PBEsol + Landauer transport gives the CsCl-type NiAl Σ3 (111)[1-10] symmetric tilt boundary with Ru replacing Al (1.76 solutes per nm² of boundary) (remark: the same calculation in r2SCAN missed its lab check on pure metals' clean boundaries; may not be converged) an increase in resistance-area product over the clean boundary of 0.32 fΩ m², an areal resistance of 0.999 fΩ m², a mean probability of electron backscattering at the interface of 52.0 % and a Landauer–Büttiker conductance per unit area of 0.5202 ×10¹⁵ S/m².

r2SCAN+rVV10//rev-vdW-DF2 predicts that decomposition of surface-bound Ir(cyclo-CCHCHCHCH)(CH2CHCHCH2) to adsorbed Ir(CH2CHCHCH2) and adsorbed cyclo-CCHCHCHCH on iridium (100) (remark: this method puts whole depositions too far uphill; an adsorbate's ring lies on the surface, and has nearly left its metal) has an energy change of the surface reaction, each species adsorbed on its own of 0.40 eV.

r²SCAN gives calcium- and germanium-codoped wurtzite AlN, with 25% and 25% of cation sites occupied, respectively (unstressed, one Al24Ca12Ge12N48 SQS, uniform polarity inversion across the flat-layer hexagonal state) (remark: the same calculation in r2SCAN+rVV10 missed its lab check; real films switch at far lower fields) an intrinsic coercive field for forward switching, from the steepest slope of the energy path of 36.7 MV/cm and an ideal coercive field from the steepest point of the switching energy profile, backward of 35.4 MV/cm.

r2SCAN+rVV10 on rescaled r2SCAN geometries predicts that the V_Al–P complex in TiAl3 (I4/mmm) (lowest-energy V_Al site, P coordination: 4 Ti + 8 Al, incl. E_f(V_Al), μ_P from P2(g), μ_Al from pure Al) (remark: not checked against measurements) has a solution energy without ZPE correction of -1.65 eV and an energy of dissolution (r2SCAN ZPVE included) of -1.63 eV.